Computed values

compound	space group	system	functional	remark	result
Y3PtAu2In3 (10-10) surface	P-62m, no. 189	6.6 Å film	r2SCAN+SOC	doubtful	density of states within about 0.2 eV of the Fermi energy 0.966 states/eV per atom
Fe2Pd3Ni	-	(100) slab, about 12 Å thick ({112} on the underlying tetragonal axes), with Ru for the outermost Fe	BLYP	-	density of states within about 0.2 eV of the Fermi energy 1.016 states/eV per atom; spin polarisation of the electronic states near the Fermi level -56.28 %; maximum site-projected spin moment 3.039 Bohr magnetons
Ag8Al (100) surface	I4/mmm, no. 139	8.5 Å film	HSE06	-	density of states within about 0.2 eV of the Fermi energy 0.269 states/eV per atom
ScFe4As2 (100) surface	P4_2/mnm, no. 136	10.4 Å film	r2SCAN	-	density of states within about 0.2 eV of the Fermi energy 0.545 states/eV per atom; spin polarisation of the electronic states near the Fermi level -41.90 %; maximum site-projected spin moment 3.031 Bohr magnetons
AuCu8 (101) surface	I4/mmm, no. 139	9.9 Å film	r2SCAN	-	density of states within about 0.2 eV of the Fermi energy 0.319 states/eV per atom
Ba5Ga (110) surface	P4/mmm, no. 123	5.8 Å film	r2SCAN	-	density of states within about 0.2 eV of the Fermi energy 1.521 states/eV per atom
YSc2ZrSb2 (100) surface	I4mm, no. 107	4.2 Å film	SCAN+rVV10	-	density of states within about 0.2 eV of the Fermi energy 1.651 states/eV per atom
CaZn3Al	I4mm, no. 107	-	HSEsol	-	density of states within about 0.2 eV of the Fermi energy 0.349 states/eV per atom
TiPd2Sn	I4/mmm	(100) surface, 6.4 Å film	PBEsol	-	density of states within about 0.2 eV of the Fermi energy 1.088 states/eV per atom
Ni3Fe (0001) surface	P6_3/mmc, no. 194	6.0 Å film	PBEsol	-	density of states within about 0.2 eV of the Fermi energy 1.066 states/eV per atom; maximum site-projected spin moment 2.908 Bohr magnetons
MgSc4PdCu2	R-3m	(11-20) surface, 9.3 Å film	LDA	-	density of states within about 0.2 eV of the Fermi energy 0.951 states/eV per atom
MoReSe4	Pmmn, no. 59	two-dimensional (2D) nanosheet, 4 layers	r2SCAN+SOC	-	density of states within about 0.2 eV of the Fermi energy 0.465 states/eV per atom